DFT results

formula & symmetry & system & theory & atomic volume [Å^3/atom] \\
\hline
Ge8Si3Sn & P3m1, #156 & - & PET-OMAD-S (machine-learned potential) & 23 \\
AlB3P2Sb2 & P3m1, #156 & - & HSE06 & 17 \\
MoS6W2 & Cm, #8 & (001) biaxial strain, ε = +1.2% & HSE06+D3(BJ) & 17 \\
FeP2 & I4/mcm, #140 & - & LDA & 11 \\
Cd3HgS2Te2 & P3m1, #156 & uniaxial strain ∥ [0001]: +1% & LDA & 29 \\
AuBrCa2O2 & R-3m, #166 & (0001) biaxial strain, ε = -1.5% & r2SCAN & 19 \\
Na2KAt3 & P-3m1 & - & r²SCAN+SOC & 41 \\
Fe4HfPd & F-43m, #216 & - & MS1 & 13 \\
Bi2HgSn & I-42d, #122 & - & PBEsol & 38 \\
CdPbSe2 & P-4m2, #115 & - & r2SCAN & 34 \\
C4NbW3 & Cmm2, #35 & - & r2SCAN & 11 \\
PdAl & P213 & -1% biaxial strain in the (001) plane & MS1 & 14 \\